Simulation summary

ωB97M-V/C-PCM//B3LYP-D4 predicts that the aqueous oxidation of the Ge-H bond of GeH2(GeH3)-H (a cluster model of germanium) by H2SO5 (3 further explicit waters, etchant at 1 mol/L, its parts already together, one-step oxidation) (remark: this method missed its lab check; B3LYP-D4 and ωB97M-V disagree, so the saddle may be misplaced; probably too high, as this functional overestimates saddles with a long O-O bond; ωB97M-V's barriers for Ge and SiGe are far above those from measured etch rates) has a ΔG‡(25 °C, largest rise from reactants or any earlier minimum) of 154.4 kJ/mol and a log10(k_Eyring/s⁻¹) per bond at 25 °C with 1 mol/L pre-associated etchant of -14.3.
ωB97M-V/C-PCM//B3LYP-D4 predicts that the aqueous cleavage of the Ga-O bond of Ga(OH)2(H2O)-OZn(OH)(H2O)2 (a cluster model of an oxide of In, Ga, Zn or Sn, such as IGZO or ITO) by acid hydrolysis with H3O⁺ (hydrolytic pathway, 1 M etchant, 3 added explicit waters) (remark: this method missed its lab check; the metal has fewer neighbors than in many solids, so may react far more easily than its film; the metal may hold too few waters; ωB97M-V's barriers on metals are below measured ones; forms with a further bridge, which can be much lower, were left out) has a ΔG‡(25 °C, largest rise from reactants or any earlier minimum) of 58.3 kJ/mol and a log10 of the Eyring rate constant per bond (s⁻¹) at 25 °C and 1 M etchant of 2.6.
ωB97M-V/C-PCM//B3LYP-D4 predicts that W–O bond cleavage in WO2(OH)-OWO2OH (a cluster model of WO3) by F⁻ in aqueous solution (explicit solvation +1 H₂O, etchant 1 mol·L⁻¹, initial binding of the incoming group at the metal) (remark: this method missed its lab check; rough, as its top isn't a saddle; the metal has fewer neighbors than in many solids, so may react far more easily than its film; the metal may hold too few waters; with so few waters the barrier may be far off; ωB97M-V's barriers on metals are below measured ones; forms with a further bridge, which can be much lower, were left out) has a ΔG‡(25 °C, largest rise from reactants or any earlier minimum) of 40.9 kJ/mol and a log10 of the Eyring rate constant per bond (s⁻¹) at 25 °C and 1 M etchant of 5.6.
r2SCAN-D4/SMD//B3LYP-D4 predicts that Si-H bond oxidation by aqueous peracetic acid (Si cluster model SiH(SiH3)(OH)-H) (3 additional H2O treated explicitly, etchant at 1 mol dm⁻³, oxidation in one elementary step as an alternative to the lowest route found) (remark: this method missed its lab check) has a ΔG‡(25 °C, largest rise from reactants or any earlier minimum) of 66.3 kJ/mol.
DLPNO-CCSD(T)/CBS//B3LYP-D4 plus ωB97M-V/SMD solvation gives Si–O bond cleavage in SiF3-OSi(OH)3 (a cluster model of SiO2) by HF2⁻ in aqueous solution (without additional explicit water molecules, etchant 1 mol L⁻¹, associative route) (remark: this method missed its lab check; with so few waters the barrier may be far off) a ΔG‡(25 °C, largest rise from reactants or any earlier minimum) of 66.4 kJ/mol and a log10 of the Eyring rate constant per bond (s⁻¹) at 25 °C and 1 M etchant of 1.2.
ωB97M-V/SMD//B3LYP-D4 predicts that the cleavage of the Si–O bond by H3PO4 in water for the SiF3-OSiF3 cluster model of SiO2 (explicit solvation by 3 further H2O, 1 mol dm⁻³ etchant, by an associative mechanism) (remark: this method missed its lab check) has a ΔG‡(25 °C, largest rise from reactants or any earlier minimum) of 39.6 kJ/mol, a log10 of the Eyring rate constant per bond (s⁻¹) at 25 °C and 1 M etchant of 5.8 and a log_10 of the second-order transition-state theory rate constant per bond in M⁻¹ s⁻¹ (25 °C, dilute limit) of 7.3.
LC-ωPBE-D3(BJ)/SMD//B3LYP-D4 gives the aqueous cleavage of the Si-Si bond of Si(OH)3-SiH2PH2 (a cluster model of phosphorus-doped silicon) by HF (explicit solvation by 3 further H2O, 1 mol dm⁻³ etchant, by an associative mechanism) (remark: this method missed its lab check) a ΔG‡(25 °C, largest rise from reactants or any earlier minimum) of 90.2 kJ/mol and a log10 of the Eyring rate constant per bond (s⁻¹) at 25 °C and 1 M etchant of -3.0.
r2SCAN-D4/SMD//B3LYP-D4 predicts that the aqueous hydrolysis of the Si-O bond of the silicon cluster model SiH(SiH3)2-OH (model with 3 extra explicit waters, reacting associatively in pure water) (remark: this method missed its lab check) has a ΔG‡(25 °C, largest rise from reactants or any earlier minimum) of 82.2 kJ/mol and a log10 of the pseudo-first-order Eyring rate constant per bond in s⁻¹ at 25 °C in pure water of -1.6.
PBE0-D3(BJ)/SMD//B3LYP-D4 predicts that the aqueous cleavage of the Sn-O bond of Sn(OH)3-OIn(OH)2(H2O) (a cluster model of an oxide of In, Ga, Zn or Sn, such as IGZO or ITO) by acid hydrolysis with H3O⁺ (3 further explicit waters, etchant at 1 mol/L, hydrolysis) (remark: this method missed its lab check; the metal has fewer neighbors than in many solids, so may react far more easily than its film; the metal may hold too few waters; ωB97M-V's barriers on metals are below measured ones; forms with a further bridge, which can be much lower, were left out) has a ΔG‡(25 °C, largest rise from reactants or any earlier minimum) of 48.1 kJ/mol and a log10 of the Eyring rate constant per bond (s⁻¹) at 25 °C and 1 M etchant of 4.4.
ωB97M-V/SMD//B3LYP-D4 predicts that the reaction of F⁻ with SiH3-SiH3 in water breaking the Si-Si bond (cluster model of Si) (1 additional explicit water molecule(s), etchant 1 mol/L, associative pathway) (remark: this method missed its lab check; rough, as its top isn't a saddle; with so few waters the barrier may be far off) has a ΔG‡(25 °C, largest rise from reactants or any earlier minimum) of 45.3 kJ/mol, a log10 of the Eyring rate constant per bond (s⁻¹) at 25 °C and 1 M etchant of 4.9 and a log_10 of the second-order transition-state theory rate constant per bond in M⁻¹ s⁻¹ (25 °C, dilute limit) of 4.9.
PBE0-D3(BJ)/SMD//B3LYP-D4 gives the aqueous cleavage of the Ga-N bond of [Ga(OH)3-NH2]⁻ (a cluster model of GaN in an alkali) by F⁻ (3 further explicit waters, etchant at 1 mol/L, a path on which the metal first binds the new group) (remark: this method missed its lab check; continuum solvation is poor at so high a charge; the metal has fewer neighbors than in many solids, so may react far more easily than its film; the metal may hold too few waters; ωB97M-V's barriers on metals are below measured ones) a ΔG‡(25 °C, largest rise from reactants or any earlier minimum) of 52.6 kJ/mol and a log10 of the Eyring rate constant per bond (s⁻¹) at 25 °C and 1 M etchant of 3.6.
ωB97M-V/SMD//B3LYP-D4 predicts that the aqueous cleavage of the Al-As bond of AlCl2(H2O)-AsH2 (a cluster model of AlAs) by H3PO4 (3 further explicit waters, etchant at 1 mol/L, a path on which the metal first binds the new group) (remark: this method missed its lab check; the metal has fewer neighbors than in many solids, so may react far more easily than its film; the metal may hold too few waters; ωB97M-V's barriers on metals are below measured ones) has a ΔG‡(25 °C, largest rise from reactants or any earlier minimum) of 51.2 kJ/mol and a log10 of the Eyring rate constant per bond (s⁻¹) at 25 °C and 1 M etchant of 3.8.
ωB97M-V/C-PCM//B3LYP-D4 gives aqueous HF + H3O⁺ attack breaking the Si-O bond of Si(C6H5)(OH)2-OSiH3 (cluster model of a low-k dielectric film or a silane monolayer) (with 3 extra waters treated explicitly, 1 mol L⁻¹ preassembled etchant, via an associative path other than the lowest path identified) (remark: this method missed its lab check) a ΔG‡(25 °C, largest rise from reactants or any earlier minimum) of 73.2 kJ/mol.
ωB97M-V/SMD//B3LYP-D4 gives the oxidation by aqueous H2O2 of the Si–Si bond in silicon modeled as a Si(SiH3)F2–SiH3 cluster (etchant 1 mol dm⁻³, 1 additional explicit solvent water, stepwise oxidation) (remark: this method missed its lab check) a ΔG‡(25 °C, largest rise from reactants or any earlier minimum) of 98.7 kJ/mol, a log10 of the Eyring rate constant per bond (s⁻¹) at 25 °C and 1 M etchant of -4.5 and a log_10 of the second-order transition-state theory rate constant per bond in M⁻¹ s⁻¹ (25 °C, dilute limit) of -4.5.
LC-ωPBE-D3(BJ)/SMD//B3LYP-D4 predicts that the aqueous cleavage of the Si-N bond of SiF2-NH in the ring SiF2NH(SiH2NH) (a cluster model of silicon nitride) by H3PO4 (3 further explicit waters, etchant at 1 mol/L, associative path) (remark: this method missed its lab check; ωB97M-V's Si-N barriers are far below those from measured etch rates) has a ΔG‡(25 °C, largest rise from reactants or any earlier minimum) of 36.9 kJ/mol and a log10 of the Eyring rate constant per bond (s⁻¹) at 25 °C and 1 M etchant of 6.3.
PBE0-D3(BJ)/SMD//B3LYP-D4 gives the Si–N bond-breaking reaction between H2F3⁻ and a cluster mimicking silicon nitride (Si(OH)3-NHSi(OH)3) under aqueous conditions (explicit solvation by 3 further H2O, 1 mol dm⁻³ etchant, by an associative mechanism) (remark: this method missed its lab check; ωB97M-V's Si-N barriers are far below those from measured etch rates) a ΔG‡(25 °C, largest rise from reactants or any earlier minimum) of 40.2 kJ/mol and a log10 of the Eyring rate constant per bond (s⁻¹) at 25 °C and 1 M etchant of 5.7.
LC-ωPBE-D3(BJ)/SMD//B3LYP-D4 gives the aqueous cleavage of the Si-O bond of SiF3-OAl(OH)3⁻ (a cluster model of a silicate of Al) by H3PO4 (3 further explicit waters, etchant at 1 mol/L, associative path) (remark: this method missed its lab check; the metal has fewer neighbors than in many solids, so may react far more easily than its film; the metal may hold too few waters; forms with a further bridge, which can be much lower, were left out) a ΔG‡(25 °C, largest rise from reactants or any earlier minimum) of 38.0 kJ/mol and a log10 of the Eyring rate constant per bond (s⁻¹) at 25 °C and 1 M etchant of 6.1.
r2SCAN-D4/SMD//B3LYP-D4 predicts that Ge–Ge bond breaking in GeH(OH)2–GeH3 by hydrolysis under acid (H3O⁺) in aqueous medium, a molecular model of germanium (microsolvated by 3 extra waters, 1 mol/L etchant, associative route, not the most favorable path found) (remark: this method missed its lab check; probably too high, as the hydronium must stay beside the bond; ωB97M-V's barriers for Ge and SiGe are far above those from measured etch rates) has a ΔG‡(25 °C, largest rise from reactants or any earlier minimum) of 181.5 kJ/mol.
r2SCAN-D4/SMD//B3LYP-D4 predicts that the aqueous cleavage of the Si-Si bond of SiH(NH2)2-SiH3 (a cluster model of silicon-rich nitride) by F⁻ (3 further explicit waters, etchant at 1 mol/L, associative path) (remark: this method missed its lab check) has a ΔG‡(25 °C, largest rise from reactants or any earlier minimum) of 50.7 kJ/mol and a log10 of the Eyring rate constant per bond (s⁻¹) at 25 °C and 1 M etchant of 3.9.
DLPNO-CCSD(T)/CBS//B3LYP-D4 plus ωB97M-V/SMD solvation predicts that the aqueous Si(OH)3-F + H2O reaction (Si-F cleavage) (model with 2 extra explicit waters, reacting associatively in pure water) (remark: this method missed its lab check) has a ΔG‡(25 °C, largest rise from reactants or any earlier minimum) of 91.5 kJ/mol and a log10 of the pseudo-first-order Eyring rate constant per bond in s⁻¹ at 25 °C in pure water of -3.2.
ωB97M-V/SMD//B3LYP-D4 gives the aqueous reaction of HCl with HfF3-NH2 (a model cluster for the oxidised surface of hafnium nitride) that breaks the Hf–N bond (reactants plus 3 explicit H2O, preformed etchant complex conc. 1 M, incoming group attaches to the metal first) (remark: this method missed its lab check; the metal has fewer neighbors than in many solids, so may react far more easily than its film; the metal may hold too few waters; ωB97M-V's barriers on metals are below measured ones) a ΔG‡(25 °C, largest rise from reactants or any earlier minimum) of 41.2 kJ/mol and a log10(k_Eyring/s⁻¹) per bond at 25 °C with 1 mol/L pre-associated etchant of 5.6.
PBE0-D3(BJ)/SMD//B3LYP-D4 gives the aqueous oxidation of the Ge-Ge bond of Ge(GeH3)(OH)2-GeH3 (a cluster model of germanium) by Br2 (3 further explicit waters, etchant at 1 mol/L, one-step oxidation) (remark: this method missed its lab check; ωB97M-V's barriers for Ge and SiGe are far above those from measured etch rates) a ΔG‡(25 °C, largest rise from reactants or any earlier minimum) of 54.3 kJ/mol and a log10 of the Eyring rate constant per bond (s⁻¹) at 25 °C and 1 M etchant of 3.3.
PBE0-D3(BJ)/SMD//B3LYP-D4 gives the breaking of the Si-O bond of Si(OH)3-OH with H3PO4 as the aqueous etchant (microsolvated by 6 extra waters, 1 mol/L etchant, associative route, not the most favorable path found) (remark: this method missed its lab check) a ΔG‡(25 °C, largest rise from reactants or any earlier minimum) of 68.2 kJ/mol.
ωB97M-V/C-PCM//B3LYP-D4 predicts that the Si-Si bond of the silicon cluster model SiF3-SiF3 undergoing oxidation by HO2⁻ in aqueous solution (extra explicit H2O: 3, etchant: 1 mol/L, reaction type: multistep oxidation) (remark: this method missed its lab check) has a ΔG‡(25 °C, largest rise from reactants or any earlier minimum) of 34.5 kJ/mol and a log10 of the Eyring rate constant per bond (s⁻¹) at 25 °C and 1 M etchant of 6.8.
ωB97M-V/C-PCM//B3LYP-D4 gives the aqueous cleavage of the Si-N bond of SiF3-NHSi(CH3)3 (a cluster model of SiCN) by OH⁻ (3 further explicit waters, etchant at 1 mol/L, associative path) (remark: this method missed its lab check; another path, with a much lower barrier, may be taken instead; ωB97M-V's Si-N barriers are far below those from measured etch rates) a ΔG‡(25 °C, largest rise from reactants or any earlier minimum) of 53.1 kJ/mol and a log10 of the Eyring rate constant per bond (s⁻¹) at 25 °C and 1 M etchant of 3.5.
r2SCAN-D4/SMD//B3LYP-D4 predicts that the NH3-aided aqueous reaction of water with the SiGe model cluster Si(GeH3)2(OH)-GeH3 that breaks the Si–Ge bond (1 M etchant, +3 explicit H2O, direct reaction, no adduct formed) (remark: this method missed its lab check; ωB97M-V's barriers for Ge and SiGe are far above those from measured etch rates) has a ΔG‡(25 °C, largest rise from reactants or any earlier minimum) of 44.4 kJ/mol and a log10 of the Eyring rate constant per bond (s⁻¹) at 25 °C and 1 M etchant of 5.0.
r2SCAN-D4/SMD//B3LYP-D4 predicts that the etch reaction of GeH(GeH3)(OH)-GeH3 with N(CH3)4⁺/OH⁻ (germanium cluster model, Ge-Ge bond breaking, aqueous) (reactants plus 3 explicit H2O, preformed etchant complex conc. 1 M, associative mechanism) (remark: this method missed its lab check; ωB97M-V's barriers for Ge and SiGe are far above those from measured etch rates) has a ΔG‡(25 °C, largest rise from reactants or any earlier minimum) of 67.3 kJ/mol and a log10(k_Eyring/s⁻¹) per bond at 25 °C with 1 mol/L pre-associated etchant of 1.0.
LC-ωPBE-D3(BJ)/SMD//B3LYP-D4 gives the rupture of the Si–N linkage of SiF3–NHSiH3 (a molecular model of silicon nitride) on reaction with the F⁻ ion in water (microsolvated by 6 extra waters, 1 mol/L etchant, associative route, not the most favorable path found) (remark: this method missed its lab check; ωB97M-V's Si-N barriers are far below those from measured etch rates) a ΔG‡(25 °C, largest rise from reactants or any earlier minimum) of 26.3 kJ/mol.
LC-ωPBE-D3(BJ)/SMD//B3LYP-D4 gives the aqueous oxidation of the Ge-Si bond of Ge(SiH3)3-SiH3 (a cluster model of SiGe) by H2O2 with F⁻ (3 further explicit waters, etchant at 1 mol/L, its parts already together, multistep oxidation) (remark: this method missed its lab check; ωB97M-V's barriers for Ge and SiGe are far above those from measured etch rates) a ΔG‡(25 °C, largest rise from reactants or any earlier minimum) of 125.5 kJ/mol and a log10(k_Eyring/s⁻¹) per bond at 25 °C with 1 mol/L pre-associated etchant of -9.2.
ωB97M-V/C-PCM//B3LYP-D4 predicts that the aqueous cleavage of the Si-C bond of Si(OH)3-C6H5 (a cluster model of a low-k film, as made or after a plasma) by OH⁻ (3 further explicit waters, etchant at 1 mol/L, associative path) (remark: this method missed its lab check; B3LYP-D4 and ωB97M-V disagree, so the saddle may be misplaced) has a ΔG‡(25 °C, largest rise from reactants or any earlier minimum) of 109.8 kJ/mol and a log10 of the Eyring rate constant per bond (s⁻¹) at 25 °C and 1 M etchant of -6.4.
LC-ωPBE-D3(BJ)/SMD//B3LYP-D4 gives the cleavage of the Zn–Te bond by HBr in water for the Zn(OH)(H2O)2-TeH cluster model of ZnTe (reactants plus 3 explicit H2O, preformed etchant complex conc. 1 M, incoming group attaches to the metal first) (remark: this method missed its lab check; the metal has fewer neighbors than in many solids, so may react far more easily than its film; the metal may hold too few waters; ωB97M-V's barriers on metals are below measured ones) a ΔG‡(25 °C, largest rise from reactants or any earlier minimum) of 50.4 kJ/mol and a log10(k_Eyring/s⁻¹) per bond at 25 °C with 1 mol/L pre-associated etchant of 4.0.
ωB97M-V/SMD//B3LYP-D4 predicts that OH⁻-induced Si–H bond rupture in Si(SiH3)3-H (a molecular model of silicon) in aqueous media (explicit solvation by 2 further H2O, 1 mol dm⁻³ etchant, by an associative mechanism) (remark: this method missed its lab check) has a ΔG‡(25 °C, largest rise from reactants or any earlier minimum) of 64.7 kJ/mol, a log10 of the Eyring rate constant per bond (s⁻¹) at 25 °C and 1 M etchant of 1.5 and a log_10 of the second-order transition-state theory rate constant per bond in M⁻¹ s⁻¹ (25 °C, dilute limit) of 1.5.